{"compound": "intermetallic CaPd₄Ga₆", "space_group": "#187", "system": "Au_Pd (9-fold site), 1 out of 12", "method": "DFT (r2SCAN)", "substitution energy [eV]": 0.72}
{"compound": "intermetallic MgTaRh₂", "space_group": "#123", "system": "W_Ta, 1 out of 8", "method": "hybrid DFT (HSE06)", "substitution energy [eV]": 0.54}
{"compound": "Y₂LuScO₆ (yttrium lutetium scandium oxide)", "space_group": "#187", "system": "S_O (next to 3 Lu), 1 out of 18", "method": "hybrid DFT (HSE06)", "remark": "doubtful: it includes the strain energy of another functional's geometry", "substitution energy [eV]": 4.56}
{"compound": "Pb₇F₁₂Br₂", "space_group": "#174", "system": "Sn_Pb (4-fold site), 1 out of 14", "method": "DFT-PBEsol", "substitution energy [eV]": 0.24}
{"compound": "HgS (mercury sulfide)", "space_group": "#136", "system": "In_Hg, 1 out of 16", "method": "SOGGA11", "remark": "doubtful", "substitution energy [eV]": -0.37}
{"compound": "TaS₂ (tantalum sulfide)", "space_group": "#166", "system": "Br_S (site 2 of 2), 1 out of 16", "method": "DFT (r2SCAN)", "remark": "doubtful: it includes the strain energy of another functional's geometry", "substitution energy [eV]": 0.21}
{"compound": "Pd₅GaP (palladium gallium phosphide)", "space_group": "#123", "system": "Al_Ga, 1 out of 4", "method": "DFT-PBEsol", "substitution energy [eV]": -0.65}
{"compound": "Hf₂SnSSe₅", "space_group": "#156", "system": "Zr_Sn, 1 out of 4", "method": "DFT-PBEsol", "remark": "doubtful: it includes the strain energy of another functional's geometry", "substitution energy [eV]": -2.50}
{"compound": "Zr₆FeSb₂ (zirconium iron antimonide)", "space_group": "#157", "system": "Hf_Zr (14-fold site), 1 out of 18", "method": "DFT-PBEsol", "substitution energy [eV]": 0.03}
{"compound": "intermetallic ZrPt₆Sn", "space_group": "#123", "system": "W_Zr, 1 out of 4", "method": "DFT-PBEsol", "substitution energy [eV]": 3.90}
{"compound": "intermetallic RuPtAl₂", "space_group": "#123", "system": "Au_Pt, 1 out of 8", "method": "optB86b-vdW", "remark": "doubtful: it includes the strain energy of another functional's geometry", "substitution energy [eV]": 1.65}
{"compound": "ZrSn₄S₆Se₄", "space_group": "#156", "system": "Te_S (site 4 of 6), 1 out of 18", "method": "DFT (LDA)", "remark": "doubtful: it includes the strain energy of another functional's geometry", "substitution energy [eV]": 0.82}
{"compound": "MoP₂ (molybdenum phosphide)", "space_group": "#36", "system": "Nb_Mo, 1 out of 12", "method": "DFT-PBEsol", "substitution energy [eV]": -0.26}
{"compound": "SrAu6Ga4", "space_group": "P-6m2", "system": "Sn substituting for Ga (9-fold site), 1 in 12", "method": "MACE-MPA-0 (machine-learned potential)", "substitution energy [eV]": 0.33}
{"compound": "Sn₄SeTe₃", "space_group": "#13", "system": "Sb_Se, 1 out of 4", "method": "optB88-vdW", "remark": "doubtful: it includes the strain energy of another functional's geometry", "substitution energy [eV]": 1.00}
{"compound": "A15 Nb₃Sn", "space_group": "#223", "system": "Au_Sn, 1 out of 8", "method": "DFT-PBEsol", "substitution energy [eV]": 0.53}